Calculated properties

With optB88-vdW on rev-vdW-DF2 geometries, we obtain for an ordered monolayer of the phosphonic acid C10H6F17O3P (R-PO(OH)2 → RPO3* + H2, R = 1H,1H,2H,2H-perfluorodecyl) on clean Ru(0001) (2.27 molecules per nm², 1 per cell) (remark: not checked against measurements; noisy by about 0.05 eV) a WF of the uncoated surface of 5.32 eV.
With optB88-vdW on rev-vdW-DF2 geometries, we obtain for an ordered monolayer of the sulfonic acid C4H10O3S (R-SO3H → RSO3* + ½ H2, R = butyl) on clean W(110) (4.04 molecules per nm², 2 per cell) (remark: not checked against measurements; noisy by about 0.05 eV) a WF of the uncoated surface of 5.07 eV.
With optB88-vdW on rev-vdW-DF2 geometries, we obtain for an ordered monolayer of the phosphonic acid C18H39O3P (R-PO(OH)2 → RPO3* + H2, R = octadecyl) on clean Cu(111) (4.55 molecules per nm², 1 per cell) (remark: not checked against measurements; noisy by about 0.05 eV) a WF of the uncoated surface of 5.07 eV.
Calculations on an ordered monolayer of the thiol C18H38S (R-SH → RS* + ½ H2, R = octadecyl) on clean Ir(111) (3.93 molecules per nm², 1 per cell) with rev-vdW-DF2 (remark: not checked against measurements) yield a WF of the uncoated surface of 5.78 eV.
With optB88-vdW on rev-vdW-DF2 geometries, we obtain for an ordered monolayer of the sulfonic acid C18H38O3S (R-SO3H → RSO3* + ½ H2, R = octadecyl) on clean Mo(110) (4.77 molecules per nm², 1 per cell) (remark: not checked against measurements; noisy by about 0.05 eV) a WF of the uncoated surface of 4.85 eV.
Calculations on an ordered monolayer of the carboxylic acid C9H18O2 (R-COOH → RCOO* + ½ H2, R = octyl) on bare Ta(110) (3.72 molecules per nm², 2 per cell) with rev-vdW-DF2 (remark: not checked against measurements) yield a WF of the uncoated surface of 4.99 eV.
With optB88-vdW on rev-vdW-DF2 geometries, we obtain for an ordered monolayer of the thiol C10H5F17S (R-SH → RS* + ½ H2, R = 1H,1H,2H,2H-perfluorodecyl) on clean Au(111) (3.43 molecules per nm², 1 per cell) (remark: not checked against measurements; noisy by about 0.05 eV; without the herringbone reconstruction) a WF of the uncoated surface of 5.49 eV.
Calculations on an ordered monolayer of the alkyne C10H18 (R-C≡CH → RCC* + ½ H2, R = octyl) on bare Co(0001) (4.76 molecules per nm², 1 per cell) with optB88-vdW on rev-vdW-DF2 geometries (remark: not checked against measurements; noisy by about 0.05 eV) yield a WF of the uncoated surface of 5.24 eV.
With optB88-vdW on rev-vdW-DF2 geometries, we obtain for an ordered monolayer of the thiol C6H5F9S (R-SH → RS* + ½ H2, R = 1H,1H,2H,2H-perfluorohexyl) on clean Ag(111) (2.32 molecules per nm², 1 per cell) (remark: not checked against measurements; noisy by about 0.05 eV) a WF of the uncoated surface of 4.79 eV.
With optB88-vdW on rev-vdW-DF2 geometries, we obtain for an ordered monolayer of the thiol C18H38S (R-SH → RS* + ½ H2, R = octadecyl) on clean Pt(111) (3.75 molecules per nm², 1 per cell) (remark: not checked against measurements; noisy by about 0.05 eV) a WF of the uncoated surface of 5.98 eV.
With optB88-vdW on rev-vdW-DF2 geometries, we obtain for an ordered monolayer of the carboxylic acid C5H10O2 (R-COOH → RCOO* + ½ H2, R = butyl) on uncoated TiN(100) substrate (3.74 molecules per nm², 1 per cell) (remark: not checked against measurements; noisy by about 0.05 eV) a WF of the uncoated surface of 3.20 eV.